First-principles data

Crystal	Space group	Case	Method	Remark	Result
BaHfS3	P4mm	-	GGA-PBEsol	-	harmonic mean of the directional hole effective masses 0.557 m0
MgPbO$_{2}$	P4/nmm, No. 129	-	r²SCAN	-	harmonic mean of the directional hole effective masses 1.093 m0
MoSeTe	Pm, No. 6	-	DFT-LDA	-	harmonic mean of the directional hole effective masses 1.132 m0
Na$_{2}$HOI	Pnma, No. 62	-	PBE+D4	doubtful	harmonic mean of the directional hole effective masses 2.829 m0
Sb$_{4}$S$_{3}$Se$_{3}$	Pm, No. 6	-	DFT-LDA	-	harmonic mean of the directional hole effective masses 1.056 m0
YSc$_{2}$AlN$_{4}$	I4/mmm, No. 139	+1% strain applied along the [100] axis	LAK	-	harmonic mean of the directional hole effective masses 0.413 m0
Zn$_{8}$S$_{5}$Se$_{3}$	P3m1, No. 156	-	r²SCAN	-	harmonic mean of the directional hole effective masses 0.455 m0
yttrium oxide	R$\bar{3}$c, No. 167	-	GGA-PBE	doubtful	harmonic mean of the directional hole effective masses 2.014 m0
Zr2GeSiO8	P-4m2	+3% biaxial strain in the (100) plane	DFT-LDA	doubtful	harmonic mean of the directional hole effective masses 2.165 m0
tantalum pentoxide	Pmmn, No. 59	+3% uniaxial deformation along [001], cell otherwise fixed	GGA-PBEsol	-	harmonic mean of the directional hole effective masses 2.416 m0; strain energy E$_{s}$ 12.43 meV/atom; uniaxial normal stress (compression negative) 8.999 GPa
forsterite (magnesium orthosilicate)	Pnma, No. 62	-0.75% strain applied along the [100] axis	GGA-PBE	-	harmonic mean of the directional hole effective masses 2.175 m0; strain energy E$_{s}$ 0.367 meV/atom; uniaxial normal stress (compression negative) -1.216 GPa
AlBNAs	P$\bar{6}$m2, No. 187	-	PBE+D3(BJ)	doubtful	harmonic mean of the directional hole effective masses 0.224 m0
HfMoO$_{5}$	Pm, No. 6	-	GGA-PBE	-	harmonic mean of the directional hole effective masses 2.066 m0
Sn3SiO8	Immm	+2.25% biaxial strain in the (001) plane	GGA-PBEsol	-	harmonic mean of the directional hole effective masses 1.454 m0; strain energy E$_{s}$ 16.16 meV/atom; direction-averaged in-plane stress σ$_{ip}$ (positive for tension) 10.29 GPa
Ge2SbAlS5	P3m1	-	rev-vdW-DF2	-	harmonic mean of the directional hole effective masses 1.019 m0
CaMgNCl	I$\bar{4}$m2, No. 119	-	PBE+rVV10L	doubtful	harmonic mean of the directional hole effective masses 2.791 m0
RbMg$_{4}$ScAs$_{4}$	P2/m, No. 10	-	DFT-LDA	-	harmonic mean of the directional hole effective masses 0.201 m0
anti-CdCl2-type cesium oxide	-	(0001) plane strained biaxially by -1.2%	MS2	-	harmonic mean of the directional hole effective masses 2.589 m0; strain energy E$_{s}$ 0.924 meV/atom; direction-averaged in-plane stress σ$_{ip}$ (positive for tension) -0.340 GPa
HfGe2SiO8	Pmmm	-	GGA-PBE	-	harmonic mean of the directional hole effective masses 1.820 m0
NaMn2InTe4	I-42m	+4.5% uniaxial strain along [110]	GGA-PBE	doubtful	harmonic mean of the directional hole effective masses 1.433 m0
Al2SnO5	Cmcm	-	GGA-PBEsol	doubtful	harmonic mean of the directional hole effective masses 1.577 m0
CaZnCd$_{2}$F$_{8}$	Immm, No. 71	-	GGA-PBE	doubtful	harmonic mean of the directional hole effective masses 1.947 m0
HfSnSe$_{4}$	P$\bar{3}$m1, No. 164	-	r2SCAN+rVV10	-	harmonic mean of the directional hole effective masses 0.524 m0
baddeleyite (zirconia)	-	(010) plane strained biaxially by -0.8%	GGA-PBEsol	doubtful	harmonic mean of the directional hole effective masses 2.603 m0
Li$_{5}$SbO$_{5}$	C2/m, No. 12	-	GLLB-SC	doubtful	harmonic mean of the directional hole effective masses 1.563 m0
RbAu$_{3}$S$_{2}$	C2/m, No. 12	-2.25% strain applied along the [010] axis	r²SCAN	doubtful	harmonic mean of the directional hole effective masses 0.376 m0; strain energy E$_{s}$ 7.347 meV/atom
Al4GaInN6	P3m1, #156	pressurized to 10 GPa	GGA-PBEsol	-	harmonic mean of the directional hole effective masses 0.789 m0
indium metaphosphate	Cc, No. 9	(001) plane strained biaxially by +1.6%	GGA-PBE	doubtful	harmonic mean of the directional hole effective masses 7.357 m0
NaSi	C2/c	-	GGA-PBEsol	-	harmonic mean of the directional hole effective masses 0.599 m0
strontium germanate	R32, No. 155	under 5 GPa pressure	DFT-LDA	-	harmonic mean of the directional hole effective masses 2.154 m0
Mo4STe7	Pm	-	rev-vdW-DF2	-	harmonic mean of the directional hole effective masses 3.147 m0
In$_{2}$AlP$_{2}$Sb	Imm2, No. 44	-	r²SCAN	-	harmonic mean of the directional hole effective masses 0.167 m0